Computed values

* Al5GaSe3S3, 2D sheet: DFT-PBE (remark: doubtful) b-axis length 19.14 Å